compound	space group	system	functional	remark	result
an extra Ir atom in amorphous TaN	-	relaxed from the largest voids, mean over sites	r2SCAN	a learned potential made the glass	atoms-in-molecules (AIM) charge on Ir in its relaxed site -0.81 e; VB(Ir), relaxed site 20.3 Å³; local magnetic moment of Ir in the relaxed position 0.0 μ_B; distance from Ir to its nearest neighbor at rest 2.09 Å
Ir(111) surface with a 1/4 ML (2×2) oxygen overlayer in fcc hollow sites	-	surface Ir atom (bonded to 9 Ir, and to C of the adsorbate; 1.2 Å below the adsorbate-free surface's top heavy atom) beside the adsorbed product of the step Pt(MeCp)Me3 → C9H15Pt* + H* (Pt(MeCp)Me3 dissociates at a C-H bond of the ring's methyl), coverage 0.98 per nm²	r²SCAN on r²SCAN+rVV10 geometries	the product may have lower forms	ground-state Bader charge of Ir 0.04 e; Bader charge of Ir with the core hole (hole charge included) -0.13 e
extra Ir atom in fluorosilicate glass (SiOF) with 7% F	-	charge +2, mean over cells' lowest sites	r2SCAN	the glass is a bond-switching model	Bader charge of Ir 1.10 e; total spin moment M_tot 1 μ_B
interstitial Ir in amorphous W50Si20N30	-	relaxed from the largest voids, mean over sites	r2SCAN	a learned potential made the glass	Ir Bader charge in the transition state for the lowest-barrier migration hop -1.11 e; Bader volume of Ir at the transition state of the easiest hop 19.0 Å³; atomic magnetic moment of Ir at the saddle of the minimum-barrier hop 0.0 μ_B; nearest-neighbor distance of Ir at the saddle point of the lowest-barrier hop 2.16 Å
interstitial Ir in amorphous Ru37Ta37N26	-	relaxed from the largest voids, mean over sites	r2SCAN	a learned potential made the glass	Ir Bader charge in the transition state for the lowest-barrier migration hop -0.90 e; Bader volume of Ir at the transition state of the easiest hop 20.3 Å³; atomic magnetic moment of Ir at the saddle of the minimum-barrier hop 0.0 μ_B; nearest-neighbor distance of Ir at the saddle point of the lowest-barrier hop 2.18 Å
hexagonal Ru	P63/mmc	Ir substituting for Ru at the unstable stacking fault for 1/3[1-100] slip on (0001)	r2SCAN	-	Bader charge on Ir at the site closest to the fault plane -0.44 e; shortest interatomic distance from Ir at the site adjacent to the fault plane (closest site) 2.641 Å; Q_Bader(Ir), far from the fault -0.43 e; Ir nearest-neighbour distance far from the fault plane 2.648 Å; defect relaxation volume away from the fault, in the bulk-like region 0.6 Å³
one Ir atom on free-standing monolayer 1H-NbS2 with one S vacancy in the upper face	-	where it lands from above	rev-vdW-DF2	-	Bader charge of Ir -0.63 e; μ_Ir (Hirshfeld) 0.00 μ_B; total spin moment M_tot 0 μ_B; shortest Ir-Nb distance 2.48 Å
tetragonal TiAl3	I4/mmm	Ir on the Al site (Ir_{Al}), the lowest of the inequivalent sites	r2SCAN	-	Bader charge on Ir -3.69 e; atomic magnetic moment of iridium 0.0 μ_B; relaxation volume -2.6 Å³; minimum Ir-Al distance 2.67 Å; minimum Ir-Ti distance 2.82 Å
an extra Ir atom in amorphous HfSiO4	-	charge 0, mean over cells	r2SCAN	a learned potential made the glass	Bader net charge qB of Ir at the initial site of the migration path 0.08 e; total spin magnetic moment at the initial NEB endpoint 1 μ_B; minimum Ir–neighbour separation at the beginning of the migration path 2.02 Å; strain energy of the glass in the initial state of migration 1.46 eV
Ir adatom on free-standing O-doped 1H-TaS2 monolayer (one upper-face S replaced by O)	-	where it lands from above	rev-vdW-DF2	-	Bader charge of Ir 0.14 e; μ_Ir (Hirshfeld) 0.00 μ_B; total spin moment M_tot 0 μ_B; shortest Ir-O distance 2.13 Å; shortest Ir-S distance 2.25 Å; shortest Ir-Ta distance 2.50 Å
Ir atom occupying an Ti site in amorphous TiN	-	mean over sites	r2SCAN	a learned potential made the glass	Bader charge of Ir -0.06 e; atomic volume of Ir from Bader analysis 18.9 Å³; on-site magnetic moment of Ir 0.0 μ_B; minimum interatomic distance to Ir 2.02 Å
Ir on W's site in amorphous W36Si14N50	-	mean over sites	r2SCAN	a learned potential made the glass	Bader charge of Ir -0.33 e; atomic volume of Ir from Bader analysis 18.4 Å³; on-site magnetic moment of Ir 0.0 μ_B; minimum interatomic distance to Ir 2.12 Å
interstitial Ir in amorphous HfO2	-	charge +1, mean over cells' lowest sites	r2SCAN	a learned potential made the glass	Bader charge of Ir 0.49 e; total spin moment M_tot 0 μ_B
one Ir atom on suspended single-layer 1H-MoS2 with a pair of neighbouring V_S in the upper face	-	where it lands from below	r²SCAN+rVV10	-	Bader charge of Ir 0.21 e; μ_Ir (Hirshfeld) 0.56 μ_B; total spin moment M_tot 1 μ_B; shortest Ir-S distance 2.21 Å; shortest Ir-Mo distance 2.66 Å
single Ir atom on freestanding 1T-ZrS2 monolayer with two S vacancies at nearest sites on opposite faces	-	where it lands	r²SCAN+rVV10	-	Bader charge of Ir -1.12 e; shortest Ir-Zr distance 2.52 Å
Ir on Ta's site in amorphous Ni50Ta50	-	mean over sites	r2SCAN	a learned potential made the glass	Bader charge of Ir -1.46 e; atomic volume of Ir from Bader analysis 20.0 Å³; on-site magnetic moment of Ir 0.0 μ_B; minimum interatomic distance to Ir 2.50 Å